r2SCAN+rVV10 gives amorphous Si37Se63 (remark: a learned potential made the glass) a harmonic cV at 500 K of 0.395 J/(g K) and a harmonic cV at 600 K of 0.401 J/(g K).
r2SCAN+rVV10 gives (SiO2)0.648(MgO)0.235(P2O5)0.117 glass (remark: a learned potential made the glass) a harmonic cV at 100 K of 0.275 J/(g K), a harmonic cV at 150 K of 0.431 J/(g K), a harmonic cV at 200 K of 0.561 J/(g K), a harmonic cV at 250 K of 0.668 J/(g K), a harmonic cV at 300 K of 0.757 J/(g K) and a harmonic cV at 400 K of 0.891 J/(g K).
r2SCAN+rVV10 gives As26Sb40Se34 glass (at.%) (remark: a learned potential made the glass) a harmonic cV at 100 K of 0.199 J/(g K), a harmonic cV at 150 K of 0.229 J/(g K), a harmonic cV at 200 K of 0.243 J/(g K), a harmonic cV at 250 K of 0.249 J/(g K), a harmonic cV at 300 K of 0.253 J/(g K) and a harmonic cV at 400 K of 0.257 J/(g K).
r2SCAN+rVV10 predicts that (SiO2)0.671(B2O3)0.22(ZrO2)0.11 glass (remark: a learned potential made the glass) has a harmonic cV at 500 K of 0.947 J/(g K) and a harmonic cV at 600 K of 1.01 J/(g K).
r2SCAN+rVV10 gives C95Si5 glass (density 3.450 g/cm³) (remark: a learned potential made the glass; the glass is under strong stress) a harmonic cV at 500 K of 1.14 J/(g K) and a harmonic cV at 600 K of 1.31 J/(g K).
r2SCAN+rVV10 gives amorphous Zn49Ge22Hf17Sn12 oxide (remark: a learned potential made the glass) a harmonic cV at 500 K of 0.479 J/(g K) and a harmonic cV at 600 K of 0.495 J/(g K).
r2SCAN+rVV10 gives amorphous Si62Y38 oxide (remark: a learned potential made the glass) a harmonic cV at 100 K of 0.226 J/(g K), a harmonic cV at 150 K of 0.345 J/(g K), a harmonic cV at 200 K of 0.440 J/(g K), a harmonic cV at 250 K of 0.516 J/(g K), a harmonic cV at 300 K of 0.576 J/(g K) and a harmonic cV at 400 K of 0.665 J/(g K).
r2SCAN+rVV10 predicts that (La2O3)0.439(HfO2)0.561 glass (remark: a learned potential made the glass) has a harmonic cV at 100 K of 0.147 J/(g K), a harmonic cV at 150 K of 0.209 J/(g K), a harmonic cV at 200 K of 0.252 J/(g K), a harmonic cV at 250 K of 0.282 J/(g K), a harmonic cV at 300 K of 0.303 J/(g K) and a harmonic cV at 400 K of 0.328 J/(g K).